1. monoclinic HfO$_{2}$, pair made of C substituting for O and Nb substituting for Hf, charge -2, spin 1/2, on the O site with 4 Hf at a mean 2.20 Å, about C1 symmetry, nucleus: Nb with 1 C at 1.99 Å and 6 O at 2.10 to 2.36 Å, part of the defect and with the most spin: r2SCAN on HSE06 geometries (remark: transition-metal guests' couplings missed their lab check; the orbital term is left out, and may be large; in a test radical the isotropic part was over 25% off the all-electron value) anisotropic hyperfine constant b of ⁹³Nb (A∥ = a + 2b) -80.8 MHz